Computed values

## a-In-Zn-O (cation ratio In:Zn = 5:1), O atom (bonded to 3 In and 1 Zn; 2.80 Å from the defect) at an O vacancy (charge 0; the missing O was bonded to 2 In and 1 Zn; nearest metals Zn at 1.7 Å, In at 2.1 Å, In at 2.5 Å, Zn at 2.7 Å and In at 3.0 Å)
DFT-r2SCAN results
remark: such values missed their lab check; a learned potential made the glass; it may ionize in a larger cell; the sign means little, as η is near 1
¹⁷O quadrupole coupling constant (C_Q): -1.66 MHz
quadrupolar asymmetry parameter η_Q: 0.92

## c-Si, Pt_Si-F_i pair, μ_tot(q = 0) = 1 μB, μ_tot(q = -1) = 0 μB, q = 0 in a metastable atomic configuration
DFT-HSE06 results
remark: such values missed their lab check
emission linewidth at 0 K for electron capture by the 0 charge state: 0.12 eV
emission bandwidth at 0 K for hole capture by a center of charge -1: 0.09 eV